compound  space group  system  theory  remark  result
ScZrP2  I41/amd  -  PET-OMAD-S (machine-learned potential)  without LO-TO splitting  highest Γ-point phonon frequency 347 cm⁻¹
Zr2NbCo2  Immm  +2.4% equibiaxial strain in (001)  HSE06  -  theoretical E_g 0.00 eV
VB2F8  C2/m  -  rVV10  -  softest optical mode frequency at q = 0 (negative if unstable) 77.21 cm⁻¹
Ba3PtAu2P3  R32  -  PET-OMat-S (machine-learned potential)  -  mean atomic volume 25.8 Å³/atom
palmierite-type Ba3Nb2O8  R-3m  -2.4% biaxial strain in the (0001) plane, other dimensions held  WC  -  theoretical E_g (direct) 4.749 eV
Hf2BC  Amm2  -  r2SCAN+SOC  -  density of states within about 0.2 eV of the Fermi energy 0.279 states/eV per atom; mean Fermi velocity ⟨v_F⟩ 5.840 10⁵ m/s
In2PBi  I-42d  -  MACE-MPA-0 (machine-learned potential)  -  softest optical mode frequency at q = 0 (negative if unstable) 37.47 cm⁻¹
molybdenum triboride  R-3m  +2.4% biaxial strain in (0001), no Poisson relaxation  PBEsol  -  softest optical mode frequency at q = 0 (negative if unstable) 235.5 cm⁻¹
Pb3CdTe4  Pmmm  -  r2SCAN  -  maximum zone-centre phonon frequency ω_max of the modelled cell 114.3 cm⁻¹
bismuth vanadium tetraoxide  I41/amd  at the lattice parameters of YVO4  r2SCAN  -  mean distance to the closest neighbouring atom 1.797 Å; mean Bi-site bond distance (CN = 8) 2.379 Å
ordered Sn0.5Si0.5O2  I-4  -  rSCAN  -  mean atomic volume 17.8 Å³/atom
Mg2ScSn  P4/mmm  -1.2% equibiaxial strain in (001)  HSE06  -  mean atomic volume 21.3 Å³/atom